Calculated properties

PBEsol + Landauer transport run on 45.0° [110] (-2 2 7)/(-5 5 3) asymmetric tilt grain boundary in CsCl-type NiAl (remark: the same calculation in r2SCAN missed its lab check on pure metals' clean boundaries) finished: specific resistance = 0.823 fΩ m², mean electron reflection probability (incident from the (-2 2 7) grain) = 44.5 %, mean electron reflection probability (incident from the (-5 5 3) grain) = 47.7 %, Landauer conductance per area = 0.5603 ×10¹⁵ S/m²
LAK + Landauer transport run on Σ31 (651)[-111] symmetric tilt grain boundary in fcc Ir (remark: the same calculation in r2SCAN missed its lab check) finished: specific resistance = 0.541 fΩ m², mean electron reflection probability = 51.7 %, Landauer conductance per area = 0.9567 ×10¹⁵ S/m²
PBEsol + Landauer transport run on Σ3 (44-5)/(-2-27)[1-10] asymmetric tilt grain boundary in CsCl-type IrAl (remark: the same calculation in r2SCAN missed its lab check on pure metals' clean boundaries; may not be converged) finished: specific resistance = 9.13 fΩ m², mean electron reflection probability (incident from the (44-5) grain) = 74.7 %, mean electron reflection probability (incident from the (-2-27) grain) = 75.2 %, Landauer conductance per area = 0.08216 ×10¹⁵ S/m²
LAK + Landauer transport run on Σ19 (532)[-111] symmetric tilt grain boundary in fcc Rh (remark: the same calculation in r2SCAN missed its lab check) finished: specific resistance = 0.425 fΩ m², mean electron reflection probability = 49.8 %, Landauer conductance per area = 1.170 ×10¹⁵ S/m²
r2SCAN + Landauer transport run on via-interface model of hcp Ru(0001) below and above 7 atomic planes of N-terminated rock-salt TaN(111), stack listed bottom to top, 4:3:4 surface unit cells, maximum strain 0.3%, twist between close-packed rows of successive crystals 30° then 30° (remark: this method missed its lab check on sharp joins of pure metals; an idealized interface) finished: specific resistance = 3.48 fΩ m², mean electron reflection probability = 85.3 %, Landauer conductance per area = 0.2449 ×10¹⁵ S/m²
PBEsol + Landauer transport run on bcc W(110) / 7 atomic planes of Ta-terminated rock-salt TaN(111) / fcc Cu(111) junction, stack listed bottom to top, 10:9:12 surface unit cells, maximum strain 4.1%, twist between close-packed rows of successive crystals 0° then 29° (remark: the same calculation in r2SCAN missed its lab check on sharp joins of pure metals; an idealized interface; a lower structure may exist) finished: specific resistance = 3.13 fΩ m², mean electron reflection probability (incident from the lower W) = 73.5 %, mean electron reflection probability (incident from the upper Cu) = 78.1 %, Landauer conductance per area = 0.2426 ×10¹⁵ S/m²
LAK + Landauer transport run on fcc iridium(111) electrodes sandwiching roughly 15 Å of melt-quenched TaN, lowest-energy one of 3 small samples, layers from the bottom up, close-packed rows in parallel, electrodes twinned (remark: the same calculation in r2SCAN missed its lab check on sharp joins of pure metals; a learned potential made the glass) finished: specific resistance = 7.18 fΩ m², mean electron reflection probability = 93.0 %, Landauer conductance per area = 0.1296 ×10¹⁵ S/m²
LAK + Landauer transport run on Σ39 (752)[-111] symmetric tilt grain boundary in bcc Ta (remark: the same calculation in r2SCAN missed its lab check) finished: specific resistance = 0.821 fΩ m², mean electron reflection probability = 57.4 %, Landauer conductance per area = 0.6985 ×10¹⁵ S/m²
LAK + Landauer transport run on the CsCl-type IrAl(110) / 7 atomic planes of Ta-terminated rock-salt TaN(111) / CsCl-type IrAl(110) junction, listed from the bottom up, matched at 8:12:8 surface cells, strained by up to 3.2%, each crystal's close-packed rows turned from the last one's by 7° then 7° (remark: the same calculation in r2SCAN missed its lab check on sharp joins of pure metals; an idealized interface; a layer is distorted or partly rebuilt) finished: specific resistance = 25.7 fΩ m², mean electron reflection probability = 87.3 %, Landauer conductance per area = 0.03400 ×10¹⁵ S/m²
PBEsol + Landauer transport run on bcc-W(110)/fcc-Ir(111) heterostructure, stack given from the bottom upwards, 14:15 matched surface cells, coherency strain up to 1.4%, azimuthal misorientation 11° between successive crystals' close-packed rows (remark: the same calculation in r2SCAN missed its lab check; an idealized interface) finished: specific resistance = 1.30 fΩ m², mean electron reflection probability (incident from the lower W) = 47.1 %, mean electron reflection probability (incident from the upper Ir) = 75.2 %, Landauer conductance per area = 0.4704 ×10¹⁵ S/m²
LAK + Landauer transport run on asymmetric 90.0° tilt grain boundary about [110], (-1 1 0)/(0 0 -1) in bcc Mo (remark: the same calculation in r2SCAN missed its lab check) finished: specific resistance = 1.29 fΩ m², mean electron reflection probability (incident from the (-1 1 0) grain) = 58.1 %, mean electron reflection probability (incident from the (0 0 -1) grain) = 61.4 %, Landauer conductance per area = 0.4639 ×10¹⁵ S/m²
PBEsol + Landauer transport run on symmetric tilt grain boundary in hcp Os with tilt axis [1-100] and grain boundary plane (11-25) (remark: the same calculation in r2SCAN missed its lab check) finished: specific resistance = 0.869 fΩ m², mean electron reflection probability = 56.4 %, Landauer conductance per area = 0.6493 ×10¹⁵ S/m²
PBEsol + Landauer transport run on Σ3 (112)[1-10] symmetric tilt grain boundary in CsCl-type RhAl (remark: the same calculation in r2SCAN missed its lab check on pure metals' clean boundaries) finished: specific resistance = 1.86 fΩ m², mean electron reflection probability = 44.7 %, Landauer conductance per area = 0.2410 ×10¹⁵ S/m²
r2SCAN + Landauer transport run on junction with 6 atomic layers of NaCl-type TiN(001) sandwiched between bcc Mo(110) electrodes, stack listed bottom to top, 7:5:7 surface unit cells, maximum strain 2.6%, twist between close-packed rows of successive crystals 9° then 9° (remark: this method missed its lab check on sharp joins of pure metals; an idealized interface) finished: specific resistance = 1.48 fΩ m², mean electron reflection probability = 64.3 %, Landauer conductance per area = 0.4335 ×10¹⁵ S/m²
r2SCAN + Landauer transport run on the hcp Ru(0001) / about 7 Å of melt-quenched RuO2 / hcp Ru(0001) junction, mean of 3 small samples, listed from the bottom up, close-packed rows parallel (remark: this method missed its lab check on sharp joins of pure metals; a learned potential made the glass; the film has reacted with the leads) finished: specific resistance = 3.32 fΩ m²
LAK + Landauer transport run on the asymmetric 48.9° grain boundary (1 -4 0)/(-10 -2 7) (Σ51) in L12 Zr3Al (remark: the same calculation in r2SCAN missed its lab check on pure metals' clean boundaries; may depend on the cell's size) finished: specific resistance = 3.12 fΩ m², mean electron reflection probability (incident from the (1 -4 0) grain) = 62.5 %, mean electron reflection probability (incident from the (-10 -2 7) grain) = 61.6 %, Landauer conductance per area = 0.1989 ×10¹⁵ S/m²